First-principles data

Sb2SnTe4 (space group R-3m, #166) / HSE06 / computed electronic band gap: 0.46 eV
Mg2O6ScTa (space group R32, #155) / HSE06 / computed electronic band gap: 5.26 eV
potassium trifluorostannate(II) (space group P-1, #2) / HSE06 / computed electronic band gap: 4.29 eV
FO2RbSe (space group Cm, #8) / HSE06 / computed electronic band gap: 3.92 eV
F3NaPb (space group R3c, #161) / HSE06 / computed electronic band gap: 5.74 eV
RbZnVO4 (space group P31c) / GW (G0W0@r2SCAN) / computed electronic band gap: 6.36 eV
AcBiSe (space group I4/mmm, #139) / r2SCAN / computed electronic band gap: 0.00 eV
ClSeY (space group Pmmn, #59) / r2SCAN+rVV10 / computed electronic band gap: 2.66 eV
B3BaHO6 (space group P21, #4) / HSE06 / computed electronic band gap: 6.90 eV
cubic rubidium tetrahydroborate (space group F-43m, #216) / HSE06 / computed electronic band gap: 7.34 eV
Mg6N2PSb (space group P4/mmm, #123) / HSE06 / computed electronic band gap: 1.69 eV
indium vanadate (space group I41/a, #88) / HSE06 / computed electronic band gap: 3.15 eV